Formula; Space group; Functional; G [GPa]; Young's modulus (Y) [GPa]; measured
TiNb₃C₄; Cmmm; DFT (r2SCAN); 213; 517; -
Fe₄(P₄O₁₃)(PO₄)(P₂O₇); P1̄; r2SCAN+U; 42; 109; -
GaGe₂Sb; R3m; DFT (r2SCAN); 41; 100; -
La7Rh5; C2/m; DFT (r2SCAN); 17; 46; -
In₅As₃S₃; Pmm2; DFT (r2SCAN); 16; 41; -
CoSb₃ skutterudite; -; r2SCAN+rVV10; 67; 164; shear modulus 57 GPa (skutterudite, 298 K, 95% dense), Young's modulus 148 GPa (skutterudite, 298 K, 99% dense)
Fe₃Ni₂; I4/mmm; DFT (r2SCAN); 52; 142; Fe0.60Ni0.40 (alloy, Fm-3m): shear modulus 72 GPa (paramagnetic-state modulus)
LiBC₄N₄; P4̄3m; DFT (r2SCAN); 6; 16; -
Ga2Se5; C2/m; DFT (r2SCAN); 11; 26; -
InSb₃S₆; R3m; r2SCAN+rVV10; 18; 47; -
AlCl₃; C2/m; r2SCAN+rVV10; 5; 13; -
TmMn₂; P6₃/mmc; DFT (r2SCAN); 46; 109; -
ScCrO4; Cmm2; r2SCAN+U; 77; 196; -
SmAu₂Si₂; I4/mmm; DFT (r2SCAN); 54; 143; -
double perovskite Sr₂ScTaO₆; P2₁/c; DFT (r2SCAN); 91; 231; -
Mg₄Rh₇P₆; Im3̄m; r2SCAN+rVV10; 86; 221; -